Simulation summary

As2O3 [P21, no. 4] / r²SCAN / powder d_eff: 0.43 pm/V / largest second-harmonic generation d coefficient for all-parallel polarisations: 0.81 pm/V / nonlinear optical Miller delta δ_M: 0.022 pm/V